Formula; Space group; Case; Theory; Remark; Result
tetragonal SnAl2HfO6; P4/mmm; -; MACE-MPA-0+D3(BJ) (machine-learned potential); -; "elastic stiffness constant C44 133.0 GPa; polycrystalline Poisson's ratio ν (Hill average) 0.249; speed of sound (longitudinal, polycrystalline) 7.020 km s⁻¹; shear sound speed (polycrystalline) 4.056 km s⁻¹; Debye temperature derived from elastic moduli 619.0 K"
WMoO6; -; sheet, +1.5% biaxial strain in its plane; PET-MAD-S 1.6 (machine-learned potential); -; "energy relative to the unstrained structure 6.820 meV/atom; mean normal membrane stress (tension positive) 4.117 N/m"
trigonal Rb2PtC2; P-3m1; -; r²SCAN; -; average electron effective mass 0.30 m_0
413 MAX phase Ti4AlN3; -; +2.4% uniaxial deformation along [11-20], cell otherwise fixed; PBE; -; "mean distance to the closest neighbouring atom 2.189 Å; shortest Al–neighbor distance in the first coordination shell 2.858 Å; longest center-to-vertex distance in the Al coordination polyhedron 3.067 Å"
Sr2ZrFeO6; Fm-3m; -; PBE; doubtful; "electronic density of states near the Fermi level (within about 0.2 eV) 0.363 states/eV per atom; spin polarization around the Fermi energy -99.98 %; largest atomic spin magnetic moment 1.605 μ_B"
trigonal VMo3N4; P-3m1; biaxial ε_∥ = +1%, (0001) plane; r²SCAN; -; V/N 10 Å3/atom
PbRuO3; Pm-3m; at 5 GPa; PBEsol; -; V/N 12 Å3/atom
tetragonal Zr2CN; P4/mmm; +3% axial strain in the [001] direction; MACE-MPA-0 (machine-learned potential); -; V/N 13 Å3/atom